tetragonal ordered Ga0.4Al0.6As (I-4m2) / r2SCAN / formation energy: -0.56 eV per atom
rhombohedral SrAg2PbCl6 (R-3), uniaxially strained by +1.5% along [1-100] / HSE06 (remark: without LO-TO splitting) / highest zone-center phonon: 223 cm⁻¹
Rh7Ga (Fm-3m), +2.4% uniaxial strain along [001] / PET-MAD-S 1.6 (machine-learned potential) / energy relative to the unstrained cell: 5.497 meV/atom / uniaxial stress, positive in tension: 5.407 GPa
SrSnF6 (R-3) / PBEsol / elastic constant C33: 107.4 GPa / elastic constant C44: 14.66 GPa / Poisson's ratio (Hill average): 0.319 / longitudinal speed of sound in a polycrystal: 3.688 km/s / transverse speed of sound in a polycrystal: 1.902 km/s / elastic Debye temperature: 268.0 K
triclinic ordered KCaI2.5Br0.5 (P1) / r2SCAN+rVV10 / calculated band gap: 4.77 eV
monoclinic SiPtO4 (P2/m) / MACE-MPA-0 (machine-learned potential) (remark: doubtful) / lowest optical phonon at the zone centre (negative if imaginary): 93.83 cm⁻¹
tetragonal CaLaRu2Sn2 (P4mm) / LDA / density of states within about 0.2 eV of the Fermi level: 0.661 states/eV per atom
tetragonal SrRu2GeP (I4mm) / LDA / volume: 17.5 Å³ per atom